Computed values

formula & case & method & remark & result \\
\hline
slab model of the orthorhombic Pca21 ZrO$_2$ (011) surface (free-standing, 5 cation layers) & polar axis c, bare & PBEsol on r2SCAN+rVV10 geometries & not checked against measurements; it may have no barrier to the lower form; only metastable & vacuum level on the side the polarization points toward minus that on the opposite side -1.20 eV \\
slab model of the orthorhombic Pca21 HfO$_2$ (001) surface (free-standing, 2 cation layers) & polar axis c, with 1 × (OH⁻ added on the positive face and H⁺ added on the negative face) per 26 Å² cell & r2SCAN on r2SCAN+rVV10 geometries & not checked against measurements; sensitive to the arrangement of H & vacuum level on the side the polarization points toward minus that on the opposite side 0.31 eV \\
slab model of the orthorhombic Pca21 Hf$_{0.5}$Zr$_{0.5}$O$_2$ (101) surface (free-standing, 8 cation layers) & polar axis c, Hf and Zr in alternate planes, with 1 × (F⁻ added on the positive face and H⁺ added on the negative face) per 37 Å² cell & r2SCAN+rVV10 & not checked against measurements; sensitive to the arrangement of H & vacuum level on the side the polarization points toward minus that on the opposite side 0.84 eV; change in ionization potential relative to the bare film (from the bulk VBM, averaged over both surfaces) -0.09 eV \\